First-principles data

Compound & System & Functional & Remark & Electron work function [eV] \\
\hline
ReMoS2Se2 & sheet & DFT-LDA & - & 4.77 \\
BiCoSbTe4 & sheet & MS2 & doubtful & 4.27 \\
Mo2VS6 & sheet & revPBE & - & 5.50 \\
LaNdBr4 & sheet, +6% biaxial strain in its plane & RPBE & - & 3.93 \\
ScGeGaTe4 & sheet, on the lattice of ScGeSbTe4 & DFT-LDA & doubtful & 5.55 \\
TiSSe & sheet, +2.4% uniaxial strain in its plane, at right angles to a shortest lattice vector & revPBE & - & 5.37 \\
SnHfS2Te2 & sheet, +3% uniaxial strain in its plane, at right angles to a shortest lattice vector & DFT (r2SCAN) & doubtful & 5.52 \\
NbSSe & sheet, +4.5% uniaxial strain in its plane, at right angles to a shortest lattice vector & DFT (r2SCAN) & doubtful & 5.79 \\
TaMoS4 & sheet & DFT (PBE) & - & 5.97 \\
SnVTiS6 & sheet, -1% biaxial strain in its plane & DFT (r2SCAN) & - & 5.96 \\
Nb2PdTe6 & sheet & DFT (r2SCAN) & - & 4.86 \\
TiWZr2Se8 & sheet & rSCAN & - & 5.26 \\
VNBr & sheet, on the lattice of NbNBr & RPBE & - & 5.09 \\
TaS2 & sheet & DFT (PBE) & - & 5.06 \\
TaNbMo2Se8 & sheet, +1.5% uniaxial strain in its plane, at right angles to a shortest lattice vector, other dimensions held & DFT (r2SCAN) & - & 5.64 \\
InTaPCl & sheet & HSEsol & doubtful & 4.58 \\
MoReSe4 & sheet & DFT (r2SCAN) & - & 4.50 \\
VS2 & sheet & DFT (PBEsol) & - & 5.51 \\
CuO & sheet, on the lattice of SnO & DFT (PBE) & - & 5.01 \\
NbSnSe4 & sheet, on the lattice of NbSnS4 & DFT (PBEsol) & - & 5.09 \\
MoSnS4 & sheet & hybrid DFT (HSE06) & doubtful: this k-mesh is coarse for a metal & 6.09 \\
SnVS2Se2 & sheet & AM05 & - & 5.52 \\
ReMoSe3S & sheet & DFT (PBEsol) & doubtful & 4.41 \\
Ga & sheet & DFT (PBEsol) & - & 4.15 \\
Nb2Se3Te & sheet, +3% biaxial strain in its plane & rev-vdW-DF2 & doubtful & 5.68 \\
WTaTe4 & sheet & DFT (r2SCAN) & - & 4.99 \\
Al2Te3 & sheet & DFT (PBEsol) & - & 5.29 \\
TaAsBr & sheet & DFT (PBE) & doubtful & 3.78 \\
Fe2PCl & sheet, +0.5% uniaxial strain along a shortest lattice vector & DFT (PBEsol) & doubtful: the cells may differ in a second way, such as a distortion that only some of them made, so their differences needn't come from the stated change & 5.49 \\
FeI2 & sheet, +2% uniaxial strain along a shortest lattice vector & DFT-LDA & - & 5.10 \\
SnTiS2Se2 & sheet, +4.5% biaxial strain in its plane & revPBE & doubtful & 5.97 \\
CdCoBr4 & sheet, -1% biaxial strain in its plane & DFT (PBE) & - & 6.07 \\